Within r2SCAN+rVV10, Ti3CBi [No. 63] is found to have a theoretical E_g of 0.00 eV.
RbGdMo2O8 [Pbcn] was studied in DFT-r2SCAN (remark: the magnetic order is undecided), where its magnetic moment equals 0.00 μB/atom.
Within DFT-HSE06, Sc7Ag8PrBa16O32 [No. 139] (remark: 4f levels left out) is found to have a theoretical E_g of 3.13 eV.
Within DFT-HSE06, ZnAs [Pbca] is found to have a theoretical E_g (direct) of 1.37 eV.
Within r2SCAN, against HSE06's band edges, Na on Ga's site in beta-Ga2O3 [C2/m] is found to have an energy separation between the deepest defect level and the nearest band edge of 1.91 eV.
CrB-type nickel monoboride was studied in DFT-r2SCAN, where its shear elastic modulus equals 121 GPa and its Young modulus equals 317 GPa.
the (0001) ZrSeS surface [No. 156] was studied in HSE06, as a correction to r2SCAN+rVV10, where its HSE06 ionisation potential (IP) equals 6.43 eV and its EA (HSE06) equals 5.07 eV.
the (010) FeMnB3 surface [No. 63] was studied in RPBE, where its RPBE adsorption energy of N equals 0.88 eV.
Within r2SCAN+rVV10, Al2AgAsSe2 [No. 119] is found to have a shear elastic modulus of 22 GPa and a Young modulus of 60 GPa.
Within DFT-r2SCAN, AlSmSrO4 [No. 107] is found to have a crystal density of 6.44 g/cc and a decomposition energy ΔE_d (compound minus competing phases) of 8 meV/atom.
BaAu2GeSe4 [I222] was studied in DFT-HSE06, where its theoretical E_g (direct) equals 1.04 eV and its theoretical E_gap with SO coupling equals 1.02 eV.
Within DFT-r2SCAN, the (211) Pd12Y4P surface [No. 229] is found to have a work function Φ of 3.83 eV.